First-principles data

Task: estimate the r2SCAN+rVV10 result for BeLiB2N3 in Cmcm, #63.
Answer: formation energy -1.24 eV per atom

Task: estimate the r2SCAN meta-GGA result for Pt4CoCeSi in P4/mmm, #123.
Answer: largest atomic moment 1.32 μB, magnetisation 0.00 T, size of the spin polarisation at Fermi level 0.0 % and lead of parallel spins over the best other order -5.9 meV per magnetic atom